First-principles data

| Formula | Space group | Case | Theory | Remark | Calculated electronic band gap [eV] | experiment |
|---|---|---|---|---|---|---|
| Zr₃As₂ | - | (001)-oriented film, thickness: approx. 10 Å | r2SCAN meta-GGA | - | 0.00 | - |
| Rh₂MoTi₃ | P4/mmm | - | HSE06 hybrid DFT | - | 0.00 | - |
| ZrHfS₄ | C2/m | 2D slab, 2 monolayers | rev-vdW-DF2 | - | 1.17 | - |
| Zr₃ScO | Pm-3m | - | HSE06 hybrid DFT | - | 0.00 | - |
| InIrO₄(001) surface | P2/c | 7.9 Å thick | r2SCAN meta-GGA | - | 0.00 | - |
| Ga₄In₂Te₅Se | Cm | - | HISS | - | 1.79 | - |
| Sc2Hf2N3 | C2/m | (001) surface, 10.8 Å film | r²SCAN+SOC | - | 0.00 | - |
| Ir₂LaGeSi(100) surface | I4mm | 4.1 Å thick | HISS | - | 0.00 | - |
| Hg₂NaRbBr₆(11-20) surface | R-3 | 7.1 Å thick | HSE06 hybrid DFT | doubtful: the cells may differ in a second way, such as a distortion that only some of them made, so their differences needn't come from the stated change | 3.74 | - |
| MnC₂O₆ | R-3 | - | r²SCAN+rVV10 | - | 2.34 | - |
| BiCuO₃(001) surface | P2₁/c | 4.2 Å thick | HSE06 hybrid DFT | - | 1.93 | - |
| WTa₃HfC₅(110) surface | I4mm | 6.7 Å thick | rev-vdW-DF2 | - | 0.00 | - |
| BaIrO3 | P63mc | (11-20) surface, 11.4 Å film | DFT (PBEsol) | - | 0.00 | bulk BaIrO3 (9R, C2/m): optical gap 0.15 eV (single crystal, approximate, gap opening below the 180 K magnetic transition) |
| Cu₄Ni(110) surface | I4/m | 7.9 Å thick | HSE06 hybrid DFT | - | 0.00 | bulk Cu0.8Ni0.2 (alloy): band gap 0 eV (metallic, no gap) |
| CuBa₂Ge₂O₇ | P-42₁m | - | HISS | - | 4.77 | - |
| ZnRhSr | - | (100)-oriented film, film thickness ~9 Å, plane indexed on the ordered lattice | HSE06 hybrid DFT | - | 0.00 | - |